Simulation summary

| Compound | Case | Theory | Remark | Result |
|---|---|---|---|---|
| a-GaZnO (Ga:Zn = 1:2) | Zn atom (bonded to 4 O at 1.95 to 2.11 Å), sample 5, generated by quenching, no defect introduced | r²SCAN | such values missed their lab check; a learned potential made the glass | quadrupole coupling C_Q of ⁶⁷Zn 19.5 MHz; field-gradient asymmetry η 0.64 |
| pseudomorphic Al0.25Ga0.75N/GaN(0001) | N atom (bonded to 1 Al at 1.89 Å and 3 Ga at 1.93 to 1.98 Å; 3.2 Å from the defect's centre; 1.0 Å into the Al0.25Ga0.75N from the interface at the Ga face (0001) of GaN) at an N vacancy (charge -1; 1.0 Å into the Al0.25Ga0.75N from the interface at the Ga face (0001) of GaN) in a stack | HSE06 | one small model of the interface; the alloy is an ordered stand-in | intrinsic-atomic-orbital (IAO) charge of N (ground state) -0.91 e |
| wurtzite gallium(III) nitride | Mn replacing Ga neighboring a vacant N site, total spin moment of 4 μB in the +1 charge state and 5 μB in the 0 charge state, with a metastable structure in the +1 charge state | HISS | such values missed their lab check | emission width at 0 K (electron capture at charge +1) 0.48 eV |
| pristine tantalum (110) substrate | surface Ta atom (bonded to 10 Ta, and to 2 C and 2 O of the adsorbate; level with the adsorbate-free surface's top heavy atom) beside the adsorbed product of the step Ru(dmbd)(CO)3 → Ru(dmbd)(CO)2* + CO* (dmbd = 2,3-dimethylbutadiene), areal coverage of 0.81 per square nanometer | r2SCAN+rVV10 | the product may have lower forms | shortest bond length Ta-C (to the adsorbate) 2.20 Å; longest bond length Ta-C (to the adsorbate) 2.21 Å |
| first-order saddle point on the gas-phase ligand-exchange pathway from PtF6 + TiCl4 to PtClF5 + TiCl3F | reaction path with spin multiplicity 3 | ωB97X-D3(BJ) | - | Pt-F distance (breaking bond) 2.74 Å; Pt-F Mayer bond order (breaking bond) 0.08; Ti-Cl distance (breaking bond) 2.45 Å; Ti-Cl Mayer bond order (breaking bond) 0.59; Pt-Cl distance (forming bond) 3.24 Å; Pt-Cl Mayer bond order (forming bond) 0.12 |
| regular As-As bond with 2 added H atoms near the Al2O3/As-terminated In0.5Ga0.5As(001) interface | 1.2 Å deep in In0.5Ga0.5As, measured from interface 2, its As-terminated (001) bottom face adjoining Al2O3 | TASK | one site in one model; one charge is only metastable; the same calculation in HSE06 missed its lab check | transition level above valence band of In0.5Ga0.5As (+1/0) -0.71 eV |
| a-GaZnO (Ga:Zn = 2:1) | O atom (bonded to 1 Ga and 2 Zn; 3.39 Å from the defect) at interstitial H (charge -1; as H on metal; nearest metals Zn at 1.7 Å, Ga at 1.7 Å, Ga at 2.8 Å, Ga at 3.0 Å and Ga at 3.4 Å) | HSE06 on r2SCAN geometries | such values missed their lab check; a learned potential made the glass; usually not the lowest form at this charge | quadrupole coupling C_Q of ¹⁷O 5.44 MHz |
| interstitial-type O defect near the boundary of non-crystalline Hf0.5Zr0.5O2 on non-crystalline SiO2 | 1.2 Å deep in the amorphous Hf0.5Zr0.5O2 measured from interface #1, number of Zr bonds 3 for charge +1 e and 3 for charge -2 e | TASK | one site in one model; shallow levels aren't counted; includes a wider rearrangement of the stack; the defect moves or rebonds away from this site | stable charge with the Fermi level at the VBM of amorphous Hf0.5Zr0.5O2 0.00 e; stable charge with the Fermi level at the CBM of amorphous Hf0.5Zr0.5O2 -2 e |
| aqueous oxidation of the Si-C bond in Si(OH)2F-CH2SiH3, a cluster model of SiC or SiCO, by the HO2⁻ anion | multistep oxidation in 1 M etchant with 3 extra explicit solvent waters | ωB97M-V/C-PCM//B3LYP-D4 | this method missed its lab check; probably too high, as this functional overestimates saddles with a long O-O bond | Gibbs energy barrier at 25 °C (largest rise from the reactants or any minimum reached first) 130.4 kJ/mol; log10 of the Eyring rate per bond in s⁻¹ (25 °C, 1 mol/L of etchant) -10.0 |
| reaction Rh(acac)(cod)* + O* → Rh(cyclo[CCH2CH2CHCHCH2CH2CH])(acac)* + OH* on Rh(211) precovered with 7.9 O per nm² | 1.78 nm² cell, acac: acetylacetonate, cod: 1,5-cyclooctadiene | rev-vdW-DF2 | the barrier may be too high, as the path starts above the reactants' lowest state; the layer rearranges into a higher form than its reference, and a lower one may exist | C-H distance in the transition state (breaking bond) 1.27 Å; H-O distance in the transition state (forming bond) 1.48 Å; magnitude of the transition state's imaginary frequency (rigid slab) 1166 cm-1; net Bader charge on the adsorbate in the transition state -0.16 e; zero-point correction to the forward barrier -0.21 eV |
| non-crystalline Hf2Si2O5N2 | reaction Hf-O + HCl → Hf-Cl + H-O of one molecule with one Hf-O bond, one 2.04 Å bond picked for low TS energy and forming Hf–O–Hf angles of 100° and 143°, with 2 N and 3 O on the attacked Hf and 3 Hf on the leaving O | r2SCAN+rVV10 | a learned potential made the glass | computed gap of the cell at Γ (before the molecule comes) 3.14 eV |
| a Si dangling bond (backed by two O and one Si) near the interface of SiO2 on Si(001) (model 2) | 0.9 Å into the amorphous SiO2 from interface 1, total charge 0, reaction: Si-Cl + H2O → Si-OH + HCl | r2SCAN + transition-state theory with a kT/h prefactor | one path at one site in one model; not checked against measurements | log10 of the zero-point-corrected forward rate per second (at 125 °C) -4.6; log10 of the zero-point-corrected forward rate per second (at 400 °C) 2.8; log10 of the zero-point-corrected reverse rate per second (at 125 °C) -8.7; log10 of the zero-point-corrected reverse rate per second (at 400 °C) 0.4 |
| a single Ge adatom on bare GaAs(110) | - | transition-state theory on rev-vdW-DF2 with r2SCAN+rVV10's prefactor | the same calculation in r2SCAN+rVV10 missed its lab check on barriers | rate per path of hopping in the easiest direction (25 °C) 150000 s⁻¹; rate per path of hopping in the easiest direction (100 °C) 3.9e+06 s⁻¹; rate per path of hopping in the easiest direction (250 °C) 1.7e+08 s⁻¹; rate per path of hopping in the easiest direction (400 °C) 1.3e+09 s⁻¹ |
| amorphous In-Ga-Zn oxide (In:Ga:Zn = 1:4:1) | In atom (bonded to 6 O; 3.96 Å from the defect) at interstitial H (charge +1; as a hydroxyl; nearest metals Ga at 2.4 Å, In at 2.7 Å, Ga at 3.0 Å, Zn at 3.1 Å and Ga at 3.4 Å) | HSE06 on r2SCAN geometries | such values missed their lab check, which had only other elements; a learned potential made the glass; the sign means little, as η is near 1 | quadrupole coupling C_Q of ¹¹⁵In 143 MHz |
| a-InGaO (In:Ga = 1:5) | Ga atom (bonded to 4 O; 2.06 Å from the defect) at an O vacancy (charge +2; the missing O was bonded to 1 In and 2 Ga; nearest metals Ga at 2.1 Å, In at 2.3 Å, Ga at 3.1 Å, Ga at 3.5 Å and In at 3.6 Å) | r²SCAN | not checked against measurements; a learned potential made the glass; without the cell's charged background, about 0.2 eV higher per unit of positive charge; with the core hole its sign may differ | initial-state Ga 1s binding-energy shift (relative to its element's mean in the defect-free film) 0.46 eV; initial-state Ga 1s binding-energy shift (relative to the same atom without the defect) 0.58 eV |
| TiN(111) with a full layer of O on the sites of the next N layer and H on one O in three | band of the Mo-O stretch of O bonded to Mo and three Ti (mixed with the symmetric Ti-O stretch of O bonded to Mo and three Ti; one mode per cell) at the reacting site after the step O-H* + MoO2Cl2 → O-MoO2Cl* + HCl, cell area 0.9 nm² | r2SCAN+rVV10 | an idealized termination; the product may have lower forms | mean length of the stretching bonds 1.911 Å; Cartesian force constant between the bond's two atoms (along the bond) 13.4 eV/Å²; share of the named motion in the band 64 % |
| tetragonal Hf0.5Zr0.5O2:Sr,Ta (P42/nmc, 3.12% Sr and 6.25% Ta relative to all cations) | zero pressure, one Zr15Hf14Ta2SrO64 SQS | r2SCAN+rVV10 | the tetragonal cell is distorted, and is tetragonal only on average | mean Bader charge of Ta 3.02 e; mean Bader charge of Hf 2.74 e; mean Bader charge of Zr 2.70 e; mean Bader charge of Sr 1.59 e; mean Bader charge of O -1.35 e |
| Al0.75Sc0.25N with dual cation substitution by Ca (4.17%) and Hf (4.17%) in the layered-hexagonal (h-BN-type) phase, layers held planar | zero pressure, one Al32Sc12Hf2Ca2N48 SQS | PBEsol | the same calculation in HSE06 missed its lab check | computed band gap (counting any defect levels) 1.65 eV |
| tetragonal Hf0.5Zr0.5O2:Al,W (P42/nmc, 6.25% Al and 3.12% W relative to all cations) | zero pressure, one Zr15Hf14Al2WO64 SQS | LDA | the same calculation in r2SCAN+rVV10 missed its lab check; the tetragonal cell is distorted, and is tetragonal only on average | energy relative to the polar Pca21 phase 6.8 meV per formula unit |
| pristine molybdenum (110) surface | one impact of a neutral 35 eV Ar atom, incident perpendicular to a 0 K slab, targeted 0.1 Å from the uppermost Mo atom, undeflected path passing 0.10 Å from a top Mo atom and 1.47 Å from one 2.1 Å below the top, depths positive below and negative above the uppermost host atom | r2SCAN molecular dynamics | one trajectory, not a mean | depth of the projectile (at 1 fs) -4.17 Å; depth of the projectile (at 6 fs) -3.52 Å; depth of the projectile (at 11 fs) -2.87 Å; depth of the projectile (at 16 fs) -2.22 Å; depth of the projectile (at 21.4 fs) -1.58 Å; depth of the projectile (at 25.2 fs) -1.32 Å |
| pristine Si(001)(2×1) | band of the antisymmetric B-H stretch of BH2 bonded to Si and Sn (one mode per cell) at the reacting site after the step BH3(g) → BH2* + H* (at the two atoms of one dimer (bare Si and bare Sn)), cell area 2.4 nm² | PBEsol | the product may have lower forms | harmonic wavenumber 2531 cm-1 |
| gas-phase ligand exchange Ni(acac)2 + Si2H6 → NiH(acac) + CH3C(O)CHC(CH3)OSiH2SiH3 | acac: acetylacetonate | ωB97X-D3(BJ) | a ground state's spin is unsure | reaction entropy at 298 K and 1 bar 26.9 J/(mol K); zero-point contribution to the reaction enthalpy -0.6 kJ/mol |
| amorphous multicomponent oxide with In, Ga and Zn cations in a mole ratio of 2:1:2 | O atom (bonded to 2 In and 1 Zn; to 2 In, 1 Ga and 1 Zn without the defect; 3.31 Å from the defect) at an O vacancy (charge 0; the missing O was bonded to 2 In, 1 Ga and 1 Zn; nearest metals Zn at 1.5 Å, Ga at 1.6 Å, In at 2.7 Å, In at 2.7 Å and Zn at 3.2 Å) | r²SCAN | not checked against measurements; a learned potential made the glass; with the core hole its sign may differ | initial-state O 1s binding-energy shift (relative to its element's mean in the defect-free film) -0.53 eV; initial-state O 1s binding-energy shift (relative to the same atom without the defect) -0.18 eV |
| Ta at the Σ5 (210)[001] symmetric tilt grain boundary in bcc W | substituting for W, 1.11 solute atoms per nm² | r²SCAN | - | shortest Ta-W distance 2.78 Å; Bader charge of the Ta solute 0.89 e; expansion normal to the boundary, relative to the clean one 0.01 Å |